DFT results

| formula | space group | case | theory | result | measured |
|---|---|---|---|---|---|
| As<sub>5</sub>La<sub>6</sub>P | C2/m, #12 | - | r²SCAN | minimum first-shell distance around La 3.058 angstrom; d<sub>max</sub> from La to its first coordination shell 3.117 angstrom | - |
| Pt<sub>2</sub>SnTe<sub>10</sub>V<sub>2</sub> | Cm, #8 | - | PBEsol+DMFT | max. long-lived d moment (PM state) 2.160 Bohr magnetons; largest equal-time local magnetic moment of any d shell 2.642 Bohr magnetons | - |
| LiHfCoGe | F-43m | - | WC | directionally averaged hole effective mass (harmonic mean) 1.173 m₀; Hill shear modulus 86.27 GPa; Young's modulus (Voigt–Reuss–Hill average) 216.6 GPa; elastic stiffness coefficient c<sub>11</sub> 235.9 GPa; elastic stiffness coefficient c<sub>12</sub> 103.6 GPa | - |
| Cd<sub>2</sub>HgS<sub>2</sub>Te | Cm, #8 | - | HSE | calculated bandgap 0.92 eV | - |
| Al<sub>11</sub>Ti<sub>5</sub> | P4mm, #99 | - | WC | calculated bandgap 0.00 eV | - |
| AuBi<sub>4</sub>Fe | P2/m, #10 | - | PBEsol+DMFT | max. long-lived d moment (PM state) 1.070 Bohr magnetons; largest equal-time local magnetic moment of any d shell 1.955 Bohr magnetons; quasi-particle mass in units of the bare band mass 2.153 | - |
| N<sub>4</sub>Zr<sub>5</sub> | R-3m, #166 | at p = 5 GPa | GGA-PBEsol | near-Fermi-level density of states (DOS, window half-width ≈ 0.2 eV) 0.488 states/eV per atom | - |
| C<sub>3</sub>NbTa<sub>3</sub>W<sub>2</sub> | P3m1, #156 | - | LDA | near-Fermi-level density of states (DOS, window half-width ≈ 0.2 eV) 0.361 states/eV per atom | - |
| ZnIn4As4S | R3m | - | PET-OMAD-S (machine-learned potential) | mean atomic volume 26.7 A^3/atom | - |
| C<sub>2</sub>GaSnV<sub>4</sub> | P-6m2, #187 | - | HSE | B<sub>0</sub> 191 GPa | - |
| Ag<sub>2</sub>CuSn | Fm-3m, #225 | - | SevenNet-0 (machine-learned potential) | lowest zone-center optical phonon frequency (negative if imaginary) 78.75 1/cm | - |
| Ga<sub>2</sub>O<sub>3</sub> | Pnma, #62 | - | HSE | calculated bandgap 3.39 eV | Ga2O3 (C2/m): band gap 4.8 eV (approximate) |